When an antipolar Pbca HfO₂ (201) slab in vacuum (5 cation layers) (indexed on a 10.0 × 5.2 × 5.0 Å cell, bare) is calculated with one-shot HSE06 on r2SCAN+rVV10 orbitals and geometries (remark: this method missed its lab check; it may have no barrier to the lower form; only metastable; the k-mesh can miss a band edge), the IE from the bulk valence band edge (higher-E_vac face) is 7.91 eV and the depth of the bulk valence band maximum below the lower of the two surface vacuum levels is 7.57 eV.
When an isolated slab with 8 metal-atom layers built from bulk ferroelectric Pca21 ZrO₂ in the (011) orientation (polar axis c, with 2 H2O taken up on each face per 38 Å² cell) is calculated with one-shot HSE06 on r2SCAN+rVV10 orbitals and geometries (remark: not checked against measurements; it may have no barrier to the lower form; sensitive to the arrangement of H; only metastable; the k-mesh can miss a band edge), the ionization energy I at the face with positive polarization charge is 5.10 eV, the ionization potential (IP) of the negative polar face is 7.16 eV, the electron affinity of the positive polar surface is 0.67 eV, the electron affinity (negative polarization face) is 2.73 eV and the calculated bandgap energy (counting any surface states) is 4.4 eV.
We ran one-shot HSE06 on r2SCAN+rVV10 orbitals and geometries on an isolated slab with 8 metal-atom layers built from bulk ferroelectric Pca21 Hf₀.₅Zr₀.₅O₂ in the (011) orientation (polar axis c, Hf and Zr in alternate planes, with 3 H2O taken up on each face per 37 Å² cell) (remark: not checked against measurements; sensitive to the arrangement of H; the k-mesh can miss a band edge) and found that its ionization energy I at the face with positive polarization charge is 5.46 eV, its ionization potential (IP) of the negative polar face is 7.75 eV, its electron affinity of the positive polar surface is 1.17 eV, its electron affinity (negative polarization face) is 3.47 eV and its calculated bandgap energy (counting any surface states) is 4.3 eV.
We ran r2SCAN+rVV10 on a free-standing (100) film of 5 cation layers cut from brookite (Pbca) TiO2 (indexed on a 9.2 × 5.4 × 5.1 Å cell, bare) (remark: not checked against measurements; the k-mesh can miss a band edge) and found that its ionisation energy on the higher-vacuum-level side is 8.21 eV, its ionization energy of the surface with the lower vacuum level is 8.05 eV, its E_vac − E_CBM at the surface with the higher vacuum level is 5.52 eV, its electron affinity relative to the lower of the film's two vacuum levels is 5.36 eV and its calculated bandgap energy (counting any surface states) is 2.7 eV.